Simulation summary

## L12 Ni3Ge
r2SCAN+rVV10 results
net spin moment: 0.00 μB/atom

## Al2PbSr3Sb2O12 (P-4m2, no. 115)
r²SCAN results
atomic volume: 11.8 Å3/atom

## Nb2SiSe4Cl3 (R3)
optB86b-vdW results
net spin moment: 0.00 μB/atom

## NiCoMnGe (P42/mmc, no. 131)
r²SCAN results
bulk elastic modulus: 182 GPa

## Ba3Pt2ZnSi3 (P-62m)
r²SCAN results
atomic volume: 26.1 Å3/atom

## HfCaS3 (Pnma, no. 62)
r2SCAN+rVV10 results
atomic volume: 21.2 Å3/atom

## Al4PbO8 (C2/m, no. 12)
HSE06 results
calculated minimum vertical gap between the valence and conduction bands: 3.94 eV

## WSi (Pnma), (010) surface
r²SCAN results
electron work function: 4.73 eV